Simulation summary

PET-OMAD-S (machine-learned potential) gives W6HgSiSe6 (P-6) a minimum optical phonon frequency ω_min at the Γ point (imaginary modes negative) of -120.6 cm⁻¹.

PBEsol predicts that CuAu-type Ga0.5In0.5P has a minimum optical phonon frequency ω_min at the Γ point (imaginary modes negative) of 78.45 cm⁻¹.